Computed values

With DFT (r2SCAN), we obtain for InZr₃F₁₅ (space group R-3c) a maximum polar-mode LO frequency ω_LO of 632 cm⁻¹.

With DFT (r2SCAN), we obtain for LiNb₂O₅ (space group Cmcm) a formation enthalpy of -2.8 eV/atom.